DFT results

Within BEEF-vdW on rescaled rev-vdW-DF2 geometries, substitutional W at a top-layer Ru site of Al/Ru-terminated RuAl(110) (remark: the same calculation in rev-vdW-DF2 missed its lab check on pure metals) is found to have a ΔE_sub (W from W(s), Ru to Ru(s)) of 1.12 eV and an impurity segregation energy, E(this site) − E(same site type 4.2 Å deep) of -0.21 eV.
the ReO + F⁻ channel of DEA to gaseous ReOF was studied in PBE0-D3(BJ)//ωB97X-D3(BJ) (remark: not checked against measurements; a ground state's spin is unsure; lacks the spin-orbit correction), where its 0 K thermochemical threshold energy equals 2.64 eV.
the Σ11 (554)/(-1-18)[1-10] asymmetric tilt grain boundary in bcc Ta was studied in PBEsol (remark: not checked against measurements; may depend on the cell's size), where its work of separation into two free surfaces equals 4.40 J/m2.
A free-standing 1.93 nm thick (001) film of Al3Ti [I4/mmm] (D022 structure, 9 atomic layers, both faces Al-terminated, 300 K, current along [110]) was studied in r2SCAN (remark: not checked against measurements), where its width-normalized ballistic conductance equals 8.02 G₀/nm, its conductance per unit cross-section in the ballistic limit equals 0.323 ×10¹⁵ S/m², its ratio of ballistic conductance per cross-sectional area to that of the bulk equals 0.653 and its bulk-normalized conductivity (CRTA, same τ as bulk) equals 0.499.
Within G0W0 from r²SCAN + r²SCAN relaxation energies, a palladium-for-germanium substitution in zinc-blende GeSi (remark: less sure for a partly filled d or f shell; not converged with the cell's size; not checked against measurements) is found to have an acceptor level (0/-1) above Ev of 0.72 eV.
Within r2SCAN, a tungsten interstitial in molybdenum disilicide [I4/mmm, No. 139] (remark: not checked against measurements; may not be converged with the cell's size; it pushes an atom of Mo off its site) is found to have an E_sol(W) vs. bulk W of 7.97 eV.
the reaction chd* → cyclo[CH2CHCHCHCHCH]* + H* on Rh(211) (chd: 1,3-cyclohexadiene) was studied in optB88-vdW//rev-vdW-DF2 (remark: the same calculation in rev-vdW-DF2 missed its lab check), where its ETS − EIS, with the adsorbed reactant as initial state equals 0.52 eV and its transition-state energy relative to the gas-phase reactant equals -2.36 eV.
A carbon-for-nitrogen substitution complexed with a hydrogen interstitial in wurtzite aluminum nitride (charge +1, spin 1/2, about Cs symmetry, nucleus: Al with 3 N at 1.84 to 1.85 Å and 1 C at 2.22 Å, 2.22 Å from the atom with the most spin) was studied in r²SCAN on HSE06 geometries (remark: the isotropic part lacks core polarization), where its a_iso(²⁷Al) equals -27.5 MHz and its ²⁷Al dipolar hyperfine coupling b (A∥ = a_iso + 2b) equals 9.83 MHz.